First-principles data

Task: estimate the r2SCAN result for ordered Ge0.1Sn0.9 (R3m) (remark: without LO-TO splitting).
Answer: top optical phonon 216 cm-1

Q: What does r2SCAN give for K6Au2Se3S (R3)?
A: The energy of formation is -1.1 eV/atom.

Q: What does r²SCAN+D3(BJ)+SOC give for HfVSe2Te2 (P-3m1)?
A: The net moment is 0.2 μB/atom.

Q: What does r²SCANh give for Sr2Y2AgAuSe2Te4 (Amm2)?
A: The computed band gap is 1.7 eV.